Computed values

DFT (r2SCAN) predicts that the (01-12) surface of CoNiSi4 [R-3m] (2 Si termination above CoNi) has an isotropic surface stress f (tensile positive) of 0.5 N/m.
DFT (r2SCAN) gives the (1 1 0) surface of Zr8Si [I4/mmm] (2 Zr termination above Zr) an isotropic surface stress f (tensile positive) of 2.0 N/m.
r2SCAN+rVV10 predicts that the (100) surface of Zn2Sn2SbAs3 [C2] (ending in half a plane of As over ZnSn) has an isotropic surface stress f (tensile positive) of 0.7 N/m.
DFT (r2SCAN) predicts that the (011) surface of Y2Ni2Ga [Immm] (ending in Y over Ni) has an isotropic surface stress f (tensile positive) of 1.7 N/m.
DFT (r2SCAN) gives the (10-10) surface of CrPdP [P-62m] (ending in Cr over P) an isotropic surface stress f (tensile positive) of 1.2 N/m.
DFT (r2SCAN) predicts that the (010) surface of MnIr6Al5 [Cmmm] (ending in Ir2Al2 over MnIr2Al) has an isotropic surface stress f (tensile positive) of 4.9 N/m.
DFT (r2SCAN) gives the (1 1 0) surface of Mg3V2Al18 [Fd-3m] (1.5 Al (out of 5 Al) termination above half a plane of MgV, 2 Al, 3.5 Al (out of 5 Al) and Mg2VAl4) an isotropic surface stress f (tensile positive) of 1.8 N/m.
r2SCAN+rVV10 predicts that the (001) surface of Cd2TeSe [I-42d] (ending in half a plane of Cd over TeSe) has an isotropic surface stress f (tensile positive) of 0.1 N/m.
r2SCAN+U predicts that the (1 0 0) surface of BaMnO(BO3) [Pnma] (half a plane of O termination above B) has an isotropic surface stress f (tensile positive) of -0.3 N/m.
DFT (r2SCAN) predicts that the (1 1 0) surface of gamma′-Fe3NiN (half a plane of Fe termination above FeNiN) has an isotropic surface stress f (tensile positive) of 0.9 N/m.
DFT (r2SCAN) gives the (1 1 0) surface of Zr4N [Cmce] (2 Zr termination above N) an isotropic surface stress f (tensile positive) of 2.3 N/m.
DFT (r2SCAN) gives the (114) surface of ZrIn3 [I4/mmm] (ending in ZrIn3 over ZrIn3) an isotropic surface stress f (tensile positive) of 2.3 N/m.
DFT (r2SCAN) predicts that the (1 0 0) surface of YIrSi2 [Immm] (YIrSi2 termination above YIrSi2) has an isotropic surface stress f (tensile positive) of 2.1 N/m.
DFT (r2SCAN) gives the (1 0 0) surface of Sm2Cr2C3 [C2/m] (half a plane of C termination above Sm) an isotropic surface stress f (tensile positive) of 1.3 N/m.
DFT (r2SCAN) predicts that the (10-11) surface of Sc4PtZn2Ga [R-3m] (half a plane of Ga termination above Sc) has an isotropic surface stress f (tensile positive) of 1.1 N/m.
DFT (r2SCAN) predicts that the (0 1 0) surface of Sc2S3 [Fddd] (Sc2S3 termination above Sc2S3) has an isotropic surface stress f (tensile positive) of 1.0 N/m.
DFT (r2SCAN) predicts that the (0001) surface of LaPdCu [P-6m2] (half a plane of La termination above PdCu) has an isotropic surface stress f (tensile positive) of 0.6 N/m.
r2SCAN+rVV10 gives the (0001) surface of InIrSe3 [R-3] (half a plane of In termination above 3 Se) an isotropic surface stress f (tensile positive) of 0.3 N/m.
r2SCAN+rVV10 gives the (1 0 0) surface of CsBiGeS4 [P21/c] (BiS2 termination above S) an isotropic surface stress f (tensile positive) of -0.1 N/m.
r2SCAN+rVV10 predicts that the (1 1 0) surface of PbYb2S4 [Pnma] (S (out of Pb2S2) termination above Yb (out of YbS), half a plane of S, S (out of YbS), YbS, Pb2S (out of Pb2S2) and YbS) has an isotropic surface stress f (tensile positive) of 0.5 N/m.
DFT (r2SCAN) gives the (0001) surface of Rb2ZrF6 [P-3m1] (Rb termination above 3 F) an isotropic surface stress f (tensile positive) of 0.0 N/m.
DFT (r2SCAN) gives the (1 0 0) surface of Zr4CoP [P4/mcc] (half a plane of P termination above Zr) an isotropic surface stress f (tensile positive) of -0.1 N/m.
DFT (r2SCAN) predicts that the (-121) surface of ScTi9N9 [P-1] (ending in ScTi9N9 over ScTi9N9) has an isotropic surface stress f (tensile positive) of 4.0 N/m.
r2SCAN+rVV10 gives the (1 3 0) surface of ZrS3 [Cmcm] (S termination above S and ZrS) an isotropic surface stress f (tensile positive) of 0.4 N/m.
DFT (r2SCAN) predicts that the (1 1 1) surface of L21 Ni2ZrIn (half a plane of In termination above Ni) has an isotropic surface stress f (tensile positive) of 2.2 N/m.
DFT (r2SCAN) predicts that the (1 0 3) surface of TmPd2Si2 [I4/mmm] (Pd termination above Si) has an isotropic surface stress f (tensile positive) of 1.2 N/m.
DFT (r2SCAN) gives the (1 0 0) surface of NiV2S4 [C2/m] (half a plane of Ni termination above S) an isotropic surface stress f (tensile positive) of -0.2 N/m.
DFT (r2SCAN) predicts that the (1 0 1) surface of scheelite LaNbO4 (LaO termination above O) has an isotropic surface stress f (tensile positive) of 0.7 N/m.
DFT (r2SCAN) gives the (0 1 0) surface of Ta3AlC [Cmcm] (Al termination above 2 Ta) an isotropic surface stress f (tensile positive) of 2.1 N/m.
DFT (r2SCAN) predicts that the (0 0 1) surface of CaCuIn2 [Cmcm] (In termination above CaCu) has an isotropic surface stress f (tensile positive) of 1.5 N/m.
r2SCAN+rVV10 gives the (01-15) surface of Ga2S3 [R-3m] (S termination above Ga2S) an isotropic surface stress f (tensile positive) of -1.0 N/m.
r2SCAN+rVV10 gives the (100) surface of NdBi [Fm-3m] (ending in NdBi over NdBi) an isotropic surface stress f (tensile positive) of 0.9 N/m.